Simulation summary

Calculations on the (100) surface of BaAg2Sn2 [I4/mmm] (4.8 Å film) with DFT (PBEsol) yield an average DOS within approximately ±0.2 eV of the Fermi level of 0.835 states/eV per atom. Calculations on Sr2Pd2Ga(100) surface [Immm] (thickness t = 4.3 Å) with r2SCAN meta-GGA yield an average DOS within approximately ±0.2 eV of the Fermi level of 0.522 states/eV per atom. With DFT (PBEsol), we obtain for VPd6Cu5(010) surface [Cmmm] (thickness t = 17.5 Å) an average DOS within approximately ±0.2 eV of the Fermi level of 0.561 states/eV per atom. Calculations on Hf6Zr2N [Fm-3m] with r2SCAN meta-GGA yield an average DOS within approximately ±0.2 eV of the Fermi level of 0.988 states/eV per atom. With HISS, we obtain for Ni4GeSi3(100) surface [Pmn2_1] (thickness t = 8.3 Å) an average DOS within approximately ±0.2 eV of the Fermi level of 0.277 states/eV per atom. Calculations on the (001) surface of Ru5AuGa6 [Immm] (19.1 Å film) with TM yield an average DOS within approximately ±0.2 eV of the Fermi level of 0.570 states/eV per atom. With N12, we obtain for LaZrTe3(110) surface [C2/m] (thickness t = 7.8 Å) an average DOS within approximately ±0.2 eV of the Fermi level of 0.596 states/eV per atom. Calculations on Cd4SSe3(010) surface [C2/m] (thickness t = 5.9 Å) with DFT (PBEsol) yield an average DOS within approximately ±0.2 eV of the Fermi level of 0.374 states/eV per atom. Calculations on V3Mo(001) surface [Cmcm] (thickness t = 8.6 Å) with vdW-DF3-opt2 yield an average DOS within approximately ±0.2 eV of the Fermi level of 1.199 states/eV per atom. Calculations on Lu2Cu2In(100) surface [P4/mbm] (thickness t = 7.2 Å) with r2SCAN meta-GGA (remark: doubtful) yield an average DOS within approximately ±0.2 eV of the Fermi level of 0.769 states/eV per atom. Calculations on Ti3Sn(100) surface [I4/mmm] (thickness t = 4.0 Å) with optPBE-vdW yield an average DOS within approximately ±0.2 eV of the Fermi level of 1.331 states/eV per atom. Calculations on V4InC2As [P-6m2] with rev-vdW-DF2 yield an average DOS within approximately ±0.2 eV of the Fermi level of 0.647 states/eV per atom.